Calculated properties

At the PET-OMAD-S (machine-learned potential) level, PbCd₄S₃Se₂ in R3m, No. 160 shows a formation energy of -0.53 eV atom⁻¹. At the PET-OMat-S (machine-learned potential) level, Ti₄FeCo₃ in I4/mmm, No. 139 (I4/mmm ordering, 42% unlike pairs) shows a formation energy of -0.40 eV atom⁻¹. At the DFT-PBEsol level, BiGa₂FeO₆ in R3, No. 146 (remark: not the ground state) shows a formation energy of -1.49 eV atom⁻¹. At the rev-vdW-DF2 level, CoCuO₄ in I4₁md, No. 109 (remark: doubtful: it includes the strain energy of another functional's geometry) shows a formation energy of -0.70 eV atom⁻¹. At the r2SCAN+rVV10 level, C6H10Cl4N4Pd in P-1 shows a formation energy of -0.28 eV atom⁻¹. According to DFT-PBEsol, AlSi₄Mo₅ in P4/mmm, No. 123 has a formation energy of -0.14 eV atom⁻¹. At the DFT (LDA) level, AlGaSe2 in Cm (remark: doubtful: it includes the strain energy of another functional's geometry) shows a formation energy of -0.62 eV atom⁻¹. At the PET-MAD-S 1.6 (machine-learned potential) level, Hg₂ZnSSe₂ in Cmc2₁, No. 36 shows a formation energy of -0.47 eV atom⁻¹. According to PET-OMat-S (machine-learned potential), PbZn₄S₃Se₂ in Imm2, No. 44 has a formation energy of -0.65 eV atom⁻¹. According to PET-OMat-S (machine-learned potential), Nb₆Cu₇ in R-3m, No. 166 has a formation energy of 0.03 eV atom⁻¹. According to SCAN, ordered Hf₀.₄Zr₀.₆N in I4/mmm, No. 139 (remark: doubtful: it includes the strain energy of another functional's geometry) has a formation energy of -1.98 eV atom⁻¹. According to DFT-PBEsol, Sn₃In₂Se₆ in P-31m, No. 162 has a formation energy of -0.42 eV atom⁻¹. According to hybrid DFT (HSE06), Fe₅Hg in Cmmm, No. 65 has a formation energy of 0.12 eV atom⁻¹. At the hybrid DFT (HSE06) level, Tl3BiTe4 in I4/mmm (remark: doubtful: it includes the strain energy of another functional's geometry) shows a formation energy of -0.23 eV atom⁻¹. At the SG4 level, BaCaIr₃Rh in R-3m, No. 166 shows a formation energy of -0.15 eV atom⁻¹. At the hybrid DFT (HSE06) level, PdAuAl₂ in P-3m1, No. 164 (remark: doubtful: it includes the strain energy of another functional's geometry) shows a formation energy of -0.57 eV atom⁻¹.